Computed values

Calculations on ScZrW4 (F-43m) (-2.25% (111) biaxial strain) with HSE06 yield a N(E) within ~0.2 eV of EF of 0.550 states/eV per atom, an energy relative to the unstrained structure of 22.40 meV atom⁻¹ and a half-trace of the in-plane stress tensor (compression negative) of -9.098 GPa.
Calculations on AgCu5 (P-62m) (at the lattice parameters of AgZn5) with PBEsol (remark: doubtful: a control may not isolate what it is meant to, or may not be quite as described) yield a phonon-induced electrical resistivity parallel to the basal plane at room temperature of 6.441 μΩ cm, a phonon-induced electrical resistivity in the c direction at room temperature of 6.438 μΩ cm, an electron-phonon coupling constant λ of 0.339 and a conduction-electron mean free path at room temperature of 13.88 nm.